DFT results

formula, system, method, remark, result
InGaZnO4 with an amorphous structure, "O atom (bonded to 1 In, 2 Ga and 1 Zn; 3.79 Å from the defect) at interstitial H (charge -1; as H on metal; nearest metals Zn at 1.7 Å, Ga at 1.7 Å, Zn at 2.7 Å, Ga at 3.2 Å and Ga at 3.2 Å)", r²SCAN, such values missed their lab check; a learned potential made the glass; usually not the lowest form at this charge, quadrupole coupling C_Q of ¹⁷O 2.94 MHz; field-gradient asymmetry η 0.76
"amorphous mixed oxide of indium, gallium and zinc in the atomic proportions 4:1:1", "O atom (bonded to 3 In; 3.88 Å from the defect) at interstitial H (charge -1; as a hydroxyl; nearest metals Ga at 2.5 Å, Zn at 2.7 Å, In at 2.7 Å, Zn at 3.1 Å and In at 3.2 Å)", LAK on r²SCAN geometries, "such values missed their lab check; a learned potential made the glass; it may ionize in a larger cell; metals trap two of the electrons, and in HSE06 such forms are almost never as stable as charge +1", quadrupole coupling C_Q of ¹⁷O 4.67 MHz
"amorphous mixed oxide of indium, gallium and zinc in the atomic proportions 1:2:1", "O atom (bonded to 3 Ga at 1.86 to 1.91 Å), sample 4, generated by quenching, no defect introduced", LAK on r²SCAN geometries, such values missed their lab check; a learned potential made the glass, quadrupole coupling C_Q of ¹⁷O 5.68 MHz
amorphous Ga-Zn-O with Ga:Zn = 5:1, "O atom (bonded to 2 Ga and 1 Zn; 3.70 Å from the defect) at an O vacancy (charge 0; the missing O was bonded to 2 Ga and 2 Zn; nearest metals Ga at 1.5 Å, Ga at 1.7 Å, Zn at 2.5 Å, Zn at 2.6 Å and Ga at 3.3 Å)", LAK on r²SCAN geometries, such values missed their lab check; a learned potential made the glass, quadrupole coupling C_Q of ¹⁷O 4.16 MHz